DFT results

BaPbHfZrO6 (Pmmm), +2% uniaxial strain along [010], other dimensions held | rSCAN (remark: doubtful) | hole conductivity effective mass (directional harmonic mean) 1.546 m_0
tetragonal LiCuZr₄Sb₆ (lithium copper zirconium antimonide) (I4̄2m) | r2SCAN | near-Fermi-level density of states (DOS, window half-width ≈ 0.4 eV) 0.492 states/eV per atom